TiC(100) on Ga2AsP(100) [zincblende (110)], coincidence cell 3 by r2SCAN+rVV10 (remark: this method failed a lab check: work of separation) -> work of separation 1.21 J/m²
hexagonal CdS(11-20) on InSb(110) by r2SCAN+rVV10 -> work of separation 0.337 J/m², shortest distance across 2.52 Å, interface dipole 0.376 eV